Co1 H7 K2 (Imm2, no. 44) / GGA-PBE / net moment 0.0 μB per atom
Ac1 K1 Te2 (R-3m, no. 166) / GGA-PBEsol / volume 40 Å³ per atom
As1 K1 Se2 (Cc, no. 9) / HSE / calculated band gap 2.4 eV
D03 Ni3Sb, (110) slab, no spin / r2SCAN+rVV10 / work function 4.8 eV